Computed values

At the r²SCAN level, Ba₂LuPO₆ (Fm3̄m) (biaxial ε_∥ = -0.8%, (001) plane) shows a strain energy per atom of 1.634 meV per atom and a mean biaxial stress (tension positive) of -2.630 GPa.